DFT results

Within r2SCAN+rVV10, PdNiGe (P4/nmm) (+0.5% uniaxial strain along [110]) is found to have an average DOS within approximately ±0.2 eV of the Fermi level of 0.159 states/eV per atom, an E(ε) − E(0) of 0.221 meV/atom and a longitudinal stress in uniaxial tension (+) or compression (−) of 1.062 GPa. CaNiRuSi$_2$ (#119) was studied in hybrid DFT (HSE06), where its average DOS within approximately ±0.2 eV of the Fermi level equals 0.245 states/eV per atom, its shear modulus (VRH average) equals 86.24 GPa, its Young's modulus (Voigt–Reuss–Hill average) equals 210.3 GPa, its elastic modulus C$_{11}$ equals 248.2 GPa, its elastic modulus C$_{12}$ equals 91.44 GPa and its elastic modulus C$_{13}$ equals 68.77 GPa. HfNbFe (#74) (using the TaNbFe cell parameters) was studied in hybrid DFT (HSE06), where its average DOS within approximately ±0.2 eV of the Fermi level equals 0.500 states/eV per atom. Within HSEsol, Ba$_2$YO$_4$ (#139) is found to have an average DOS within approximately ±0.2 eV of the Fermi level of 0.808 states/eV per atom. Nb$_3$N$_2$ (#167) was studied in rSCAN, where its average DOS within approximately ±0.2 eV of the Fermi level equals 0.490 states/eV per atom. Within HSE12s, NbMn$_4$In (#216) is found to have an average DOS within approximately ±0.2 eV of the Fermi level of 0.122 states/eV per atom, a near-E$_F$ spin polarization of -33.29 %, a shear modulus (VRH average) of 63.99 GPa, a Young's modulus (Voigt–Reuss–Hill average) of 148.9 GPa, an elastic modulus C$_{11}$ of 145.8 GPa and an elastic modulus C$_{12}$ of 37.86 GPa. Within r2SCAN+SOC, Mg$_2$AuRh (#225) (using the Mg$_2$AuAg cell parameters) is found to have an average DOS within approximately ±0.2 eV of the Fermi level of 0.504 states/eV per atom and a mean Fermi velocity ⟨v$_F$⟩ of 5.783 10⁵ m/s. Within r2SCAN+SOC, Lu$_2$NS (#160) (using the Sc$_2$NS cell parameters) is found to have an average DOS within approximately ±0.2 eV of the Fermi level of 0.348 states/eV per atom and a mean Fermi velocity ⟨v$_F$⟩ of 4.645 10⁵ m/s. Within hybrid DFT (HSE06), YZrP$_2$ (#166) is found to have an average DOS within approximately ±0.2 eV of the Fermi level of 0.331 states/eV per atom and a mean Fermi velocity ⟨v$_F$⟩ of 7.266 10⁵ m/s. Within r2SCAN+rVV10, TaTi$_4$Al$_5$ (#123) is found to have an average DOS within approximately ±0.2 eV of the Fermi level of 0.718 states/eV per atom. Within DFT (r2SCAN), MgRh$_2$In (#123) is found to have an average DOS within approximately ±0.2 eV of the Fermi level of 0.334 states/eV per atom, a mean Fermi velocity ⟨v$_F$⟩ of 6.771 10⁵ m/s, a Drude plasma energy ħω_p averaged over directions of 5.474 eV, a free-carrier plasma energy in the ab plane of 5.452 eV, a Drude plasma energy ħω_p along the c axis of 5.519 eV and a direction-averaged ρλ of 12.62 10⁻¹⁶ Ω m². BaCaSr$_4$In$_2$O$_2$ (#139) (under +3.38% shear between [001] and [100]) was studied in hybrid DFT (HSE06), where its average DOS within approximately ±0.2 eV of the Fermi level equals 0.523 states/eV per atom, its E(ε) − E(0) equals 3.709 meV/atom and its τ$_{shear}$ equals 1.238 GPa. Within r2SCAN+D3(BJ), TiTe3 (Cmcm) is found to have an average DOS within approximately ±0.2 eV of the Fermi level of 0.302 states/eV per atom. Within rMS-RPBEl, RuNi$_3$Al$_4$ (#229) is found to have an average DOS within approximately ±0.2 eV of the Fermi level of 0.470 states/eV per atom. MgSn$_5$ (#189) ([0001] axis strained uniaxially by +1.5%) was studied in OFR2, where its average DOS within approximately ±0.2 eV of the Fermi level equals 0.501 states/eV per atom. Within hybrid DFT (HSE06), Ba$_2$P (#139) (using the Ba$_2$As cell parameters) is found to have an average DOS within approximately ±0.2 eV of the Fermi level of 0.374 states/eV per atom. AgCu6In (P-6m2) was studied in DFT (r2SCAN), where its average DOS within approximately ±0.2 eV of the Fermi level equals 0.225 states/eV per atom. Within DFT (PBEsol), TiIrGe (#187) ([0001] axis strained uniaxially by +0.75%) is found to have an average DOS within approximately ±0.2 eV of the Fermi level of 0.675 states/eV per atom, a mean Fermi velocity ⟨v$_F$⟩ of 4.161 10⁵ m/s, an E(ε) − E(0) of 0.963 meV/atom and a longitudinal stress in uniaxial tension (+) or compression (−) of 2.533 GPa. Sc2AuGa3 (P3m1) was studied in OFR2, where its average DOS within approximately ±0.2 eV of the Fermi level equals 0.242 states/eV per atom. Within DFT (r2SCAN), Ru$_2$CuNi (#25) is found to have an average DOS within approximately ±0.2 eV of the Fermi level of 0.885 states/eV per atom, a mean Fermi velocity ⟨v$_F$⟩ of 3.598 10⁵ m/s, a Drude plasma energy ħω_p averaged over directions of 5.679 eV and a direction-averaged ρλ of 6.760 10⁻¹⁶ Ω m². NbF$_2$Cl$_2$ (#13) (P = 4.5 GPa) was studied in DFT-LDA, where its average DOS within approximately ±0.2 eV of the Fermi level equals 0.962 states/eV per atom. Fe$_4$Ir (#87) ([110] axis strained uniaxially by +1%) was studied in DFT (PBEsol), where its average DOS within approximately ±0.2 eV of the Fermi level equals 0.953 states/eV per atom, its near-E$_F$ spin polarization equals 3.24 %, its maximum local spin moment equals 2.476 Bohr magnetons, its E(ε) − E(0) equals 0.700 meV/atom and its longitudinal stress in uniaxial tension (+) or compression (−) equals 1.917 GPa. Within DFT-LDA, TaSi$_4$C$_4$Sn (#156) is found to have an average DOS within approximately ±0.2 eV of the Fermi level of 0.399 states/eV per atom. TaPd2 (Immm) (-0.75% uniaxial strain along [001]) was studied in rVV10, where its average DOS within approximately ±0.2 eV of the Fermi level equals 0.620 states/eV per atom, its mean Fermi velocity ⟨v$_F$⟩ equals 4.967 10⁵ m/s, its E(ε) − E(0) equals 0.610 meV/atom and its longitudinal stress in uniaxial tension (+) or compression (−) equals -1.701 GPa.